Computed values

Within TM, Pt2S2Se4V (#164) (spins alternating (10-10) planes) (remark: doubtful: it includes the strain energy of another functional's geometry) is found to have an energy relative to the ferromagnetic start of 36.55 meV per V atom.

Within LDA, Se4Te2V2Zr (#156) (no spin) (remark: doubtful: it includes the strain energy of another functional's geometry) is found to have an energy relative to the ferromagnetic start of -12.69 meV per V atom.

Within HSE06+D3(BJ), HgVS2 (Pmc21) (no spin) (remark: doubtful: it includes the strain energy of another functional's geometry) is found to have an energy relative to the ferromagnetic start of 253.1 meV per V atom.

S2Te4V3 (#156) (no spin) was studied in LDA (remark: doubtful: it includes the strain energy of another functional's geometry), where its energy relative to the ferromagnetic start equals -3.41 meV per V atom.

ClCs2F5NaV (#107) (spins alternating (110) planes) was studied in r²SCAN (remark: doubtful: it includes the strain energy of another functional's geometry), where its energy relative to the ferromagnetic start equals -0.50 meV per V atom.

V4Se7S (P3m1) (no spin) was studied in optB88-vdW (remark: doubtful: it includes the strain energy of another functional's geometry), where its energy relative to the ferromagnetic start equals 19.46 meV per V atom.

Within HSE06, PbVS3 (Cmc21) (spins alternating (100) planes) (remark: doubtful: it includes the strain energy of another functional's geometry) is found to have an energy relative to the ferromagnetic start of 11.35 meV per V atom.

Within r²SCAN, STeV (#10) (no spin) (remark: doubtful: it includes the strain energy of another functional's geometry) is found to have an energy relative to the ferromagnetic start of 129.7 meV per V atom.

Within LDA, Br6Cs2KV (#225) (spins alternating (001) planes) (remark: doubtful: it includes the strain energy of another functional's geometry) is found to have an energy relative to the ferromagnetic start of 25.67 meV per V atom.

Within PBEsol, NbVS2Se2 (P-3m1) (spins alternating (0001) planes) (remark: doubtful: it includes the strain energy of another functional's geometry) is found to have an energy relative to the ferromagnetic start of -5.91 meV per V atom.

SnV2S6 (C2/m) (spins alternating (010) planes) was studied in LDA (remark: doubtful: it includes the strain energy of another functional's geometry), where its energy relative to the ferromagnetic start equals 23.42 meV per V atom.

Within LDA, HfPt2Se8V (#10) (no spin) (remark: doubtful: it includes the strain energy of another functional's geometry) is found to have an energy relative to the ferromagnetic start of 79.67 meV per V atom.